First-principles data

We ran DFT-PBEsol on Al2CoFe (P4/mmm, #123) and found that its lowest zone-centre optic mode frequency (negative when imaginary) is 221.2 1/cm.
When FeIn3Rh2 (P4/mmm, #123) is calculated with PET-OMat-S (machine-learned potential) (remark: not the ground state), the lowest zone-centre optic mode frequency (negative when imaginary) is 73.02 1/cm.
We ran PET-MAD-S 1.6+D3(BJ) (machine-learned potential) on BaFLiTe (P4/nmm, #129) and found that its lowest zone-centre optic mode frequency (negative when imaginary) is 73.33 1/cm.
When C4H6I2N2Zn (Cmcm) (at 2 GPa) is calculated with SevenNet-0+D3(BJ) (machine-learned potential), the lowest zone-centre optic mode frequency (negative when imaginary) is -77.74 1/cm.
We ran DFT-PBEsol on FeHfIr2 (P4/mmm, #123) and found that its lowest zone-centre optic mode frequency (negative when imaginary) is 126.5 1/cm.
We ran SevenNet-0 (machine-learned potential) on CuHfSn (Pnma, #62) and found that its lowest zone-centre optic mode frequency (negative when imaginary) is 37.15 1/cm.
We ran WC on CrLiTe2 (P-3m1, #164) and found that its lowest zone-centre optic mode frequency (negative when imaginary) is 113.9 1/cm.
We ran MACE-MPA-0 (machine-learned potential) on CuNi2PtTi4 (P4mm, #99) and found that its lowest zone-centre optic mode frequency (negative when imaginary) is 57.02 1/cm.
We ran PET-OMAD-S (machine-learned potential) on Al2LaSiZn (I4mm, #107) and found that its lowest zone-centre optic mode frequency (negative when imaginary) is 107.5 1/cm.
When CrNi3S4 (P-43m) is calculated with DFT-r2SCAN, the lowest zone-centre optic mode frequency (negative when imaginary) is 116.0 1/cm.
We ran DFT-PBEsol on Cu2LuMg (Amm2, #38) and found that its lowest zone-centre optic mode frequency (negative when imaginary) is 116.4 1/cm.
We ran PET-OMat-S (machine-learned potential) on CuFeBi (P4/nmm) and found that its lowest zone-centre optic mode frequency (negative when imaginary) is 61.81 1/cm.
When Li2ScMnSe4 (P2/m) is calculated with PET-OMat-S (machine-learned potential), the lowest zone-centre optic mode frequency (negative when imaginary) is 14.92 1/cm.
When YAg2Si2 (I4/mmm) is calculated with PET-OMAD-S (machine-learned potential), the lowest zone-centre optic mode frequency (negative when imaginary) is 94.41 1/cm.
We ran DFT-PBEsol on ZnMnSi (P4/nmm) (remark: not the ground state) and found that its lowest zone-centre optic mode frequency (negative when imaginary) is 114.3 1/cm.
When CoGaSc2 (P4/mmm, #123) is calculated with DFT-PBEsol, the lowest zone-centre optic mode frequency (negative when imaginary) is 130.9 1/cm.